Calculated properties

splitting of Si(CH3)(OH)2–OSi(OH)3 (a cluster mimicking low-k organosilica) at the Si–O bond by HF and H3O⁺ acting together in water, associative route in 1 M pre-associated etchant with 3 extra explicit solvent waters | PBE0-D3(BJ)/SMD//B3LYP-D4 (remark: this method missed its lab check) | Gibbs free energy of association of the separated reactants into the reactant complex at 25 °C 7.8 kJ mol⁻¹ | ΔG_TS1 vs. isolated reactants (Si–F bond making plus 2 H transfers, T = 25 °C) 57.3 kJ mol⁻¹ | relative free energy ΔG of the adduct IM1 at 25 °C (separated reactants taken as zero) 27.5 kJ mol⁻¹ | ΔG(separated reactants → TS2) at 25 °C (H transfer) 53.1 kJ mol⁻¹ | second-intermediate free energy referenced to the free reactants (adduct, 25 °C) 51.2 kJ mol⁻¹ | relative free energy ΔG of the adduct INT3 at 25 °C with the separated reactants as reference 44.0 kJ mol⁻¹